A B atom (bonded to 3 Cl, and to O of the surface) of intact adsorbed BCl3 on a-SiO$_2$ with OH coverage of 4.1 nm⁻² (coverage 0.69 per nm²) was studied in PBEsol ΔSCF on r2SCAN+rVV10 geometries (remark: its lab check passed, but had no case like this; one small patch, and a learned potential made the glass; the surface is metastable, as it has a lower form), where its binding energy E$_b$ of the boron 1s level with respect to the vacuum level of the surface without adsorbates (calibrated to one measured line) equals 199.12 eV. Within r2SCAN ΔSCF on r2SCAN+rVV10 geometries, a B atom (bonded to 3 F, and to O of the surface) of intact adsorbed BF3 on InGaZnO$_4$ (amorphous, bare surface) (coverage 0.86 per nm²) (remark: its lab check passed, but had no case like this; one small patch, and a learned potential made the glass) is found to have a binding energy E$_b$ of the boron 1s level with respect to the vacuum level of the surface without adsorbates (calibrated to one measured line) of 199.85 eV. A B atom (bonded to 3 H, and to 2 Si of the surface) of intact adsorbed BH3 on Si(100)-p(2×2) (clean, buckled dimers) (coverage 0.85 per nm²) was studied in PBEsol ΔSCF on r2SCAN+rVV10 geometries (remark: its lab check passed, but had no case like this; partly dissociated, with a bond stretched by over 18%), where its binding energy E$_b$ of the boron 1s level with respect to the vacuum level of the surface without adsorbates (calibrated to one measured line) equals 193.69 eV. Within PBEsol ΔSCF on r2SCAN+rVV10 geometries, a B atom (bonded to 3 Cl, and to 3 Cu of the surface) of intact adsorbed BCl3 on clean (111) surface of copper (coverage 1.14 per nm²) (remark: its lab check passed, but had no case like this) is found to have a B 1s core-level binding energy (CLBE, Fermi-level reference, aligned to one measured peak) of 191.71 eV.